Computed values

According to HSE, BaTiAsPO8 [No. 143] (remark: doubtful: it includes the strain energy of another functional's geometry) has a mixing energy relative to BaTiAs2O8 and BaTiP2O8 in the P-3 structure of 4.820 meV per atom.